{"compound": "added Cu atom in a-Ta50N32O18", "system": "initial guess: largest voids, structure relaxed, mean across sites", "method": "r2SCAN", "remark": "this method missed its lab check; a learned potential made the glass; the glass settled further at some sites; single hops understate the barrier to diffusion", "lowest single-hop migration barrier [eV]": 0.76, "transition-state solution energy for the easiest hop, relative to bulk copper [eV]": 1.82}
{"compound": "added Nb atom in a-TaN", "system": "initial guess: largest voids, structure relaxed, mean across sites", "method": "PBEsol on r2SCAN geometries", "remark": "the same calculation in r2SCAN missed its lab check; a learned potential made the glass; other atoms move most in some hops; single hops understate the barrier to diffusion", "lowest single-hop migration barrier [eV]": 2.28, "transition-state solution energy for the easiest hop, relative to bulk niobium [eV]": 2.09}
{"compound": "added Ir atom in a-Ru70Ta30", "system": "initial guess: largest voids, structure relaxed, mean across sites", "method": "r2SCAN", "remark": "this method missed its lab check; a learned potential made the glass; single hops understate the barrier to diffusion", "lowest single-hop migration barrier [eV]": 1.93}
{"compound": "added Al atom in a-Hf41Si11N48", "system": "initial guess: largest voids, structure relaxed, mean across sites", "method": "RPBE on r2SCAN geometries", "remark": "the same calculation in r2SCAN missed its lab check; a learned potential made the glass; single hops understate the barrier to diffusion", "lowest single-hop migration barrier [eV]": 1.06, "transition-state solution energy for the easiest hop, relative to bulk aluminum [eV]": 1.76}
{"compound": "added Al atom in a-TaN", "system": "initial guess: largest voids, structure relaxed, mean across sites", "method": "RPBE on r2SCAN geometries", "remark": "the same calculation in r2SCAN missed its lab check; a learned potential made the glass; some hops end in hardly any well; some hops don't start from their lowest state; single hops understate the barrier to diffusion", "lowest single-hop migration barrier [eV]": 1.16, "transition-state solution energy for the easiest hop, relative to bulk aluminum [eV]": 1.88}
{"compound": "added W atom in a-Ta50Si20N30", "system": "initial guess: largest voids, structure relaxed, mean across sites", "method": "r2SCAN", "remark": "this method missed its lab check; a learned potential made the glass; the glass settled further at some sites; single hops understate the barrier to diffusion", "lowest single-hop migration barrier [eV]": 1.64, "transition-state solution energy for the easiest hop, relative to bulk tungsten [eV]": 2.57}
{"compound": "added Pt atom in a-Ta36Si14N50", "system": "initial guess: largest voids, structure relaxed, mean across sites", "method": "PBEsol on r2SCAN geometries", "remark": "the same calculation in r2SCAN missed its lab check; a learned potential made the glass; the glass settled further at some sites; single hops understate the barrier to diffusion", "lowest single-hop migration barrier [eV]": 1.16, "transition-state solution energy for the easiest hop, relative to bulk platinum [eV]": 1.26}
{"compound": "added Mo atom in a-Ti42C17N41", "system": "initial guess: largest voids, structure relaxed, mean across sites", "method": "r2SCAN", "remark": "this method missed its lab check; a learned potential made the glass; single hops understate the barrier to diffusion", "lowest single-hop migration barrier [eV]": 1.21, "transition-state solution energy for the easiest hop, relative to bulk molybdenum [eV]": 1.88}
{"compound": "added W atom in a-Ru70Ta30", "system": "initial guess: largest voids, structure relaxed, mean across sites", "method": "PBEsol on r2SCAN geometries", "remark": "the same calculation in r2SCAN missed its lab check; a learned potential made the glass; some hops end in hardly any well; single hops understate the barrier to diffusion", "lowest single-hop migration barrier [eV]": 2.01}
{"compound": "added Ir atom in a-W2C", "system": "initial guess: largest voids, structure relaxed, mean across sites", "method": "r2SCAN", "remark": "this method missed its lab check; a learned potential made the glass; the glass settled further at some sites; other atoms move most in some hops; single hops understate the barrier to diffusion", "lowest single-hop migration barrier [eV]": 1.95, "transition-state solution energy for the easiest hop, relative to bulk iridium [eV]": 2.45}
{"compound": "added Al atom in a-Cu50Zr50", "system": "initial guess: largest voids, structure relaxed, mean across sites", "method": "RPBE on r2SCAN geometries", "remark": "the same calculation in r2SCAN missed its lab check; a learned potential made the glass; other atoms move most in some hops; single hops understate the barrier to diffusion", "lowest single-hop migration barrier [eV]": 0.64}
{"compound": "added Ti atom in a-MoN", "system": "initial guess: largest voids, structure relaxed, mean across sites", "method": "r2SCAN", "remark": "this method missed its lab check; a learned potential made the glass; single hops understate the barrier to diffusion", "lowest single-hop migration barrier [eV]": 1.45, "transition-state solution energy for the easiest hop, relative to bulk titanium [eV]": -0.83}
{"compound": "added W atom in a-Ni50Ta50", "system": "initial guess: largest voids, structure relaxed, mean across sites", "method": "PBEsol on r2SCAN geometries", "remark": "the same calculation in r2SCAN missed its lab check; a learned potential made the glass; single hops understate the barrier to diffusion", "lowest single-hop migration barrier [eV]": 1.45}
{"compound": "added Hf atom in a-TaN", "system": "initial guess: largest voids, structure relaxed, mean across sites", "method": "r2SCAN", "remark": "this method missed its lab check; a learned potential made the glass; single hops understate the barrier to diffusion", "lowest single-hop migration barrier [eV]": 2.28, "transition-state solution energy for the easiest hop, relative to bulk hafnium [eV]": 1.44}
{"compound": "added P atom in a-Ta2N", "system": "initial guess: largest voids, structure relaxed, mean across sites", "method": "PBEsol on r2SCAN geometries", "remark": "the same calculation in r2SCAN missed its lab check; a learned potential made the glass; the glass settled further at some sites; other atoms move most in some hops; single hops understate the barrier to diffusion", "lowest single-hop migration barrier [eV]": 2.07, "transition-state solution energy for the easiest hop, relative to bulk phosphorus [eV]": -0.08}
{"compound": "added Ti atom in a-Ta50Si20N30", "system": "initial guess: largest voids, structure relaxed, mean across sites", "method": "r2SCAN", "remark": "this method missed its lab check; a learned potential made the glass; other atoms move most in some hops; single hops understate the barrier to diffusion", "lowest single-hop migration barrier [eV]": 2.03, "transition-state solution energy for the easiest hop, relative to bulk titanium [eV]": 0.90}
{"compound": "added Zr atom in a-Ru50Ta50", "system": "initial guess: largest voids, structure relaxed, mean across sites", "method": "RPBE on r2SCAN geometries", "remark": "the same calculation in r2SCAN missed its lab check; a learned potential made the glass; some hops end in hardly any well; single hops understate the barrier to diffusion", "lowest single-hop migration barrier [eV]": 1.60}
{"compound": "an extra W atom in amorphous Ti47N33O20", "system": "relaxed from the largest voids, mean over sites", "method": "r2SCAN", "remark": "this method missed its lab check; a learned potential made the glass; single hops understate the barrier to diffusion", "lowest single-hop migration barrier [eV]": 1.59, "transition-state solution energy for the easiest hop, relative to bulk tungsten [eV]": 4.12}
{"compound": "added Ru atom in a-Ni60Nb40", "system": "initial guess: largest voids, structure relaxed, mean across sites", "method": "r2SCAN", "remark": "this method missed its lab check; a learned potential made the glass; single hops understate the barrier to diffusion", "lowest single-hop migration barrier [eV]": 1.41}
{"compound": "an extra Mg atom in amorphous TiSi", "system": "relaxed from the largest voids, mean over sites", "method": "PBEsol on r2SCAN geometries", "remark": "the same calculation in r2SCAN missed its lab check; a learned potential made the glass; single hops understate the barrier to diffusion", "lowest single-hop migration barrier [eV]": 1.22, "transition-state solution energy for the easiest hop, relative to bulk magnesium [eV]": 2.37}
{"compound": "added P atom in a-Ti37Al27C36", "system": "initial guess: largest voids, structure relaxed, mean across sites", "method": "RPBE on r2SCAN geometries", "remark": "the same calculation in r2SCAN missed its lab check; a learned potential made the glass; single hops understate the barrier to diffusion", "lowest single-hop migration barrier [eV]": 0.97, "transition-state solution energy for the easiest hop, relative to bulk phosphorus [eV]": 0.53}
{"compound": "an extra K atom in amorphous Ti42C17N41", "system": "relaxed from the largest voids, mean over sites", "method": "PBEsol on r2SCAN geometries", "remark": "the same calculation in r2SCAN missed its lab check; a learned potential made the glass; single hops understate the barrier to diffusion", "lowest single-hop migration barrier [eV]": 1.00, "transition-state solution energy for the easiest hop, relative to bulk potassium [eV]": 1.81}
{"compound": "an extra Si atom in amorphous W2C", "system": "relaxed from the largest voids, mean over sites", "method": "PBEsol on r2SCAN geometries", "remark": "the same calculation in r2SCAN missed its lab check; a learned potential made the glass; the glass settled further at some sites; other atoms move most in some hops; single hops understate the barrier to diffusion", "lowest single-hop migration barrier [eV]": 1.99, "transition-state solution energy for the easiest hop, relative to bulk silicon [eV]": 1.96}
{"compound": "added B atom in a-Ti42C17N41", "system": "initial guess: largest voids, structure relaxed, mean across sites", "method": "PBEsol on r2SCAN geometries", "remark": "the same calculation in r2SCAN missed its lab check; a learned potential made the glass; single hops understate the barrier to diffusion", "lowest single-hop migration barrier [eV]": 1.27, "transition-state solution energy for the easiest hop, relative to bulk boron [eV]": 0.88}